## Rb2HgGeSe4 (space group I-4, tetragonal)
DFT-r2SCAN results
ΔEf: -0.82 eV per atom

## LaNiO4 (space group P-1, triclinic)
DFT-HSE06 results
V/N: 12.9 Å^3/atom

## RbInS2 (space group I4/mcm, tetragonal)
DFT-r2SCAN results
ΔEf: -1.14 eV per atom

## Sr2Ru2NiIrAs4 (space group C222, orthorhombic)
rev-vdW-DF2 results
electronic density of states near the Fermi level (within about 0.2 eV): 0.601 states/eV per atom